formula; space group; theory; DOS within ~0.4 eV of EF [states/eV per atom]
Ti8C4O3; C2/m; mBEEF; 0.413